reaction Ru(chd)(CO)3* → Ru(cyclo[CH2CHCHCHCHCH])(CO)3* + H* on Ru(0001) precovered with 7.5 CO per nm², 1.59 nm² cell, chd: 1,3-cyclohexadiene by rev-vdW-DF2 (remark: the barrier may be too high, as the path starts above the reactants' lowest state) -> C–H distance in the transition state, breaking bond 1.43 Å, ν_imag of the transition state (magnitude, slab frozen) 567 cm⁻¹, net Bader charge on the adsorbate in the activated complex -0.53 e, zero-point energy contribution to the forward activation barrier -0.17 eV